Calculated properties

With HSEsol, we obtain for the (11-20) surface of GeSi2 (space group P3m1, no. 156) (slab thickness 7.9 Å, H-passivated) a computed smallest valence-to-conduction band gap at the same k-point of 1.835 eV.